{"compound": "dangling bond on a Ge atom back-bonded to three Ge atoms, with F added, near the interface between HfO2 and Ge(001)", "system": "0.6 Å into the germanium from its lower (001) interface with HfO2 (interface 2)", "method": "HSE06", "remark": "one site in one model; shallow levels aren't counted; a lower structure may be missing; the passivant also bonds to other atoms", "charge state stable for all Fermi levels in the Ge band gap [e]": 0.00}
{"compound": "a Ge dangling bond (backed by two O and one Ge) with added F near the interface of GeO2 on Ge(001) (model 2)", "system": "1.2 Å into the amorphous GeO2 from interface 1", "method": "HSE06", "remark": "one site in one model; shallow levels aren't counted; a lower structure may be missing", "charge state stable for all Fermi levels in the Ge band gap [e]": 0.00}
{"compound": "Si dangling bond (backed by two O and one Ge) near the interface of SiO2 on Ge(001)", "system": "at a depth of 1.1 Å in amorphous SiO2 from interface 2", "method": "HSE06", "remark": "one site in one model; shallow levels aren't counted", "charge state stable for all Fermi levels in the Ge band gap [e]": 1}
{"compound": "Ge dangling-bond site (backing atoms Ge, Ge, O) with incorporated fluorine in the vicinity of the interface of Al2O3 with (001)-oriented Ge", "system": "0.2 Å into the germanium from its lower (001) interface with Al2O3 (interface 2)", "method": "HSE06", "remark": "one site in one model; shallow levels aren't counted; a lower structure may be missing", "charge state stable for all Fermi levels in the Ge band gap [e]": 0.00}